Computed values

crystal & space group & case & theory & remark & DOS near E$_{F}$ (about ±0.2 eV) [states/eV per atom] \\
\hline
VGe$_{2}$ (vanadium digermanide) & #180 & - & r2SCAN+rVV10 & - & 0.592 \\
ordered In$_{0.75}$Al$_{0.25}$P & #166 & ε_[0001] = +1.5%, uniaxial & OFR2 & doubtful & 0.488 \\
Au3TaTe4 & P-42m & +1% biaxial strain in the (001) plane & optB88-vdW & - & 0.100 \\
LaAgGa2Al & I-4m2 & - & LAK & - & 0.252 \\